1. amorphous In-Ga-Zn-O (In:Ga:Zn = 2:3:1), O atom (bonded to 2 Ga and 1 Zn; 3.54 Å from the defect) at interstitial H (charge +1; as a hydroxyl; nearest metals Ga at 2.5 Å, In at 2.6 Å, In at 2.8 Å, In at 2.8 Å and In at 3.1 Å): DFT (r2SCAN) (remark: such values missed their lab check; a learned potential made the glass) ¹⁷O quadrupole coupling C_Q (eQV_zz/h) -4.25 MHz, asymmetry ηQ of the quadrupole coupling tensor 0.86
2. EtSH adsorbed on Ge(111), with one Cl on each top Ge atom, coverage 0.80 per nm², intact: ωB97M-V//r2SCAN+rVV10 (remark: not checked against measurements) Ead (negative values indicate attraction to the surface) -0.27 eV
3. amorphous In-Ga-O with In:Ga = 1:1, O atom (bonded to 2 In and 1 Ga at 1.82 to 2.34 Å), defect-free, quenched sample 6: LAK on r2SCAN geometries (remark: such values missed their lab check; a learned potential made the glass) ¹⁷O quadrupole coupling C_Q (eQV_zz/h) 3.43 MHz
4. hexagonal titanium in P63/mmc, iron diffusion by exchange with a vacancy, on Ti's site, paired with a vacancy of Ti: PBEsol on r2SCAN geometries (remark: not checked against measurements; a lower path may be missing) migration barrier within the (001) plane 0.62 eV, highest transition-state energy among the impurity hops, referenced to the ground-state impurity–vacancy complex 0.62 eV
5. W self-diffusion along the Σ9 (221)[1-10] symmetric tilt grain boundary in bcc W: DFT (r2SCAN) (remark: this method missed its lab check) Q = E_f + Em along [1-10] (E_f = 0 if no defect must form) 1.63 eV, Q = E_f + Em along [11-4] (E_f = 0 if no defect must form) 2.68 eV
6. O-site C with added H close to the a-Al2O3/a-In3GaZn2O8 interface, 2.3 Å into the amorphous In3GaZn2O8 from interface 1: hybrid DFT (HSE06) (remark: one site in one model) net magnetic moment (spin only) in charge state -1 0.00 Bohr magnetons
7. BP (F-43m) with Si on 1.56% of the P sites (6.7×10²⁰ cm⁻³), periodic array of neutral dopants, at the undoped r2SCAN lattice, no spin-orbit coupling: LAK on r2SCAN geometries (remark: the same calculation in HSE06 missed its lab check) hole optical effective mass 0.420 m0, intraband plasma frequency 1.48 eV
8. bixbyite indium sesquioxide, iridium on the indium site, charge +2, spin 1, on the In site with 6 O at a mean 2.18 Å, about Ci symmetry, nucleus: Ir with 6 O at 1.90 to 2.02 Å, part of the defect and with the most spin: r2SCAN on HSE06 geometries spin-up minus spin-down electron count in the atom's Voronoi cell 1.152 electrons
9. the reactant complex of the gas-phase protolysis YCl3 + N2H4 → Y(NH2NH)Cl2 + HCl, singlet: ωB97X-D3(BJ) ΔS(298 K, 1 bar) relative to separated reactants -144.0 J/(mol K), total Hirshfeld charge of the reactant 1 fragment -0.40 e
10. interfacial Na in the Cu(111)/N-TiN(111) coincidence interface (N-terminated TiN), one solute atom per 0.66 nm², matched at 4:3 surface cells, rotated by 30°, TiN strained by -2.4% and -2.4%: DFT-PBEsol (remark: the same calculation in r2SCAN missed its lab check; an idealized interface, with no sites tried inside the TiN; the two sides sheared, so it depends on the coverage) solute-induced change in the work of separation per solute atom in the Rice-Wang model, solute on the TiN side after fracture (negative = embrittling) -3.49 eV
11. amorphous In-Ga-Zn-O (In:Ga:Zn = 1:4:1), Ga atom (bonded to 4 O; 2.54 Å from the defect) at interstitial H (charge -1; as a hydroxyl; nearest metals Ga at 2.5 Å, Zn at 2.5 Å, Ga at 2.5 Å, Ga at 2.5 Å and Ga at 2.7 Å): DFT (r2SCAN) (remark: not checked against measurements; a learned potential made the glass; metals trap two of the electrons, and in HSE06 such forms are almost never as stable as charge +1; includes a lasting rearrangement of the glass; without the cell's charged background, about 0.2 eV higher per unit of positive charge; with the core hole its sign may differ) initial-state Ga 1s core-level binding energy shift relative to the Ga average in the defect-free film 0.13 eV, change in the atom's initial-state Ga 1s binding energy on introducing the defect 0.00 eV
12. amorphous In-Ga-O with In:Ga = 1:5, O atom (bonded to 3 Ga at 1.82 to 1.97 Å) (the higher in coupling of 2 such), defect-free, quenched sample 7: LAK on r2SCAN geometries (remark: such values missed their lab check; a learned potential made the glass) ¹⁷O quadrupole coupling C_Q (eQV_zz/h) 3.84 MHz
13. amorphous In-Ga-O with In:Ga = 1:2, In atom (bonded to 6 O; 3.31 Å from the defect) at interstitial H (charge -1; as H on metal; nearest metals Ga at 1.7 Å, In at 1.9 Å, Ga at 3.0 Å, Ga at 3.3 Å and In at 3.3 Å): DFT (r2SCAN) (remark: not checked against measurements; a learned potential made the glass; usually not the lowest form at this charge; without the cell's charged background, about 0.2 eV higher per unit of positive charge; with the core hole its sign may differ) initial-state In 1s core-level binding energy shift relative to the In average in the defect-free film 0.46 eV, change in the atom's initial-state In 1s binding energy on introducing the defect 0.12 eV
14. neutral In–As bond hydrolysis in In(OH)2(H2O)–AsH2 (InAs cluster model) in water, 4 further explicit waters, in pure water, hydrolysis: ωB97M-V/SMD//B3LYP-D4 (remark: this method missed its lab check; the metal has fewer neighbors than in many solids, so may react far more easily than its film; the metal may hold too few waters; ωB97M-V's barriers on metals are below measured ones) Gibbs free energy barrier at 25 °C (largest rise from the reactants or any preceding minimum) 101.3 kJ/mol, common logarithm of the transition-state theory (TST) rate per bond per second in pure water at 25 °C -5.0
15. solid Mo(C11H19N2)2(NtBu)Cl2 (C11H19N2 has SMILES CC(C)(C)c1cc(C(C)(C)C)[n-]n1), molecular crystal, space group P21/c, 4 formula units per primitive cell, an ordered model of a disordered crystal: rev-vdW-DF2 D_calc 1.313 g/cm^3, lattice constant along the unique axis 17.081 Å
16. gaseous TaH2Cl, name: chlorodihydridotantalum: binary-encounter-Bethe (BEB) theory on Hartree-Fock orbitals with an ωB97M-V threshold (remark: not checked against measurements) Maxwell-averaged electron ionisation rate coefficient ⟨σv⟩ at Te = 2 eV 3.7e-16 m³/s, Maxwell-averaged electron ionisation rate coefficient ⟨σv⟩ at Te = 3 eV 2.6e-15 m³/s
17. gaseous GeMe2(SiH3), name: dimethyl(silyl)germanium: binary-encounter-Bethe (BEB) theory on Hartree-Fock orbitals with an ωB97M-V threshold (remark: this method missed its lab check) maximum total ionisation cross section by electron impact 14.2 Å²
18. distorted, bare (100) slab of cubic TaN, C atom (bonded to 3 H and C; one of 4 alike) of intact adsorbed SiH2(NEt2)2, coverage 0.65 per nm²: r2SCAN on r2SCAN+rVV10 geometries (remark: the thin slab distorts; the surface is metastable, as it has a lower form) Bader atomic charge q(C) in the electronic ground state 0.01 e, peak-to-peak variation of the initial-state carbon 1s shift among like atoms 0.18 eV
19. antipolar Pbca phase of ZrO2 with Y substituted on 12.5% of the cation sites and 3.12% of the O sites vacant for charge compensation, clamped to the polar phase's (111) plane at 0% biaxial strain, in its own lowest orientation, one quasi-random Zr28Y4O62 cell: r2SCAN+rVV10 (remark: not checked against measurements) pseudocubic lattice parameter, shortest axis 5.085 Å, middle pseudocubic lattice parameter 5.153 Å, largest of the three pseudocubic cell lengths 5.257 Å
20. the reaction cyclo[CH(SiH2)CHCHCHCH]* → (Cp)* + SiH2* on Co/Si-terminated CoSi2(110): harmonic transition-state theory on optB88-vdW//rev-vdW-DF2 (remark: the same calculation in rev-vdW-DF2 missed its lab check on barriers) log10 of the forward rate coefficient in s⁻¹ at 200 °C 5.9, log10 of the forward rate coefficient in s⁻¹ at 300 °C 7.3, log10 of the forward rate coefficient in s⁻¹ at 400 °C 8.2, 300 °C reverse rate constant per site at unit coverages, log10(k/s⁻¹) 8.8
21. luzonite Ga0.75Al0.25As in P-43m, indium on the aluminum site, an ordered alloy, with the pure elements as reservoirs: hybrid DFT (HSE06) (remark: not checked against measurements) energy of defect formation with the Fermi level at the gap centre 0.73 eV, energetically most favorable charge state, Fermi level halfway between VBM and CBM 0.00 e, defect formation energy at the valence band maximum (q = 0) 0.73 eV
22. zinc-blende GaP in F-43m, Cu on Ga's site, charge -1, spin 1/2, about C1 symmetry, nucleus: P with 1 Cu at 2.29 Å and 3 Ga at 2.32 to 2.35 Å, 2.29 Å from the atom with the most spin: DD-PBE0 on HSE06 geometries spin-up minus spin-down electron count in the atom's Voronoi cell 0.054 electrons
23. cubic Sc-Al compound ScAl in Pm-3m, oxygen–vacancy complex (O_i–V_Sc): DFT (r2SCAN) (remark: not checked against measurements) defect formation energy relative to the lowest-energy O site at the Sc-rich limit where a native defect becomes spontaneous 1.20 eV, defect formation energy relative to the lowest-energy O site at the Al-rich limit where a native defect becomes spontaneous 0.16 eV, formation energy relative to the most stable O site, at the midpoint of the chemical potential range 0.63 eV
24. the reaction CCHCHCHCC* → CCHCHCHC* + C* on Al/Ru-terminated RuAl(110): RPBE//rev-vdW-DF2 forward barrier Ea,fwd, referenced to the adsorbed reactant 1.45 eV